First-principles data

## the reaction SiH3CH3* → CH3* + SiH3* on Si-terminated NiSi2(111) precovered with 15.6 Si per nm², 1.15 nm² cell
rev-vdW-DF2 results
C-Si bond length in the transition state (breaking bond): 2.30 Å
imaginary frequency of the transition state (magnitude, rigid slab): 513 1/cm
net Bader charge of the adsorbate at the transition state: -0.10 e
zero-point energy correction to the forward activation energy: -0.06 eV

## the reaction Si(CH3)(N(C(CH3)(NCH(CH3)2))(CH(CH3)2))* → SiN(C(CH3)(NCH(CH3)2))(CH(CH3)2)* + CH3* on Co(0001)
rev-vdW-DF2 results
C-Si bond length in the transition state (breaking bond): 2.59 Å
imaginary frequency of the transition state (magnitude, rigid slab): 180 1/cm
net Bader charge of the adsorbate at the transition state: 0.03 e
zero-point energy correction to the forward activation energy: -0.09 eV